Simulation summary

According to DFT-PBEsol, K2Na2PbO4 (C2/m) has an E_form of -1.27 eV atom⁻¹.

At the MACE-MPA-0 (machine-learned potential) level, CdZn3Te3Se (Pmm2) shows a S-wave velocity of the polycrystalline material of 1.861 km/s and a Debye temperature (elastic) of 199.9 K.